DFT results

Calculations on an O atom (bonded to 4 In; 3.28 Å from the defect) at an O vacancy holding one H (charge +1; as H on metal; the missing O was bonded to 3 In; nearest metals In at 1.6 Å, In at 2.2 Å, In at 2.4 Å, In at 3.1 Å and In at 3.8 Å) in In$_{2}$O$_{3}$ with an amorphous structure with r2SCAN (remark: such values missed their lab check; a learned potential made the glass; includes a lasting rearrangement of the glass) yield a C_Q (e²qQ/h) of ¹⁷O of -2.47 MHz and a η (EFG) of 0.75.
Calculations on a surface W atom (bonded to H and 10 W, and to C and Ga of the adsorbate; level with the adsorbate-free surface's top heavy atom) beside reacted GaEt3 (split into C4H10Ga (on W) and C2H5 (on W)) on pristine tungsten (110) substrate (adsorbed at an areal density of 0.88/nm²) with PBEsol ΔSCF on r²SCAN+rVV10 geometries (remark: its lab check passed, but had no case like this; other products may be lower) yield an E$_{B}$(W 4f7/2) (E$_{F}$ = 0, calibrated to one experimental line) of 31.29 eV and a tungsten 4f7/2 core-electron binding energy shift (ΔCEBE) from the same level in the substrate of -0.10 eV.